Computed values

According to DFT-PBEsol, Ti_Sc in magnesium scandium sulfide in I41/amd (1 in 8) (remark: doubtful: the moment doesn't fit the electron count, so bands are partly filled on this k-mesh) has a total spin moment ms of the cell of 0.776 μB and a largest atomic spin magnetic moment of 0.543 μB.
According to DFT-PBE, Va_P[0] (site 2 of 2) in Al4P3As in P-4m2 (under +1.5% of biaxial strain in the (001) plane, 32-atom cell) (remark: doubtful) has a total spin moment ms of the cell of 0.997 μB.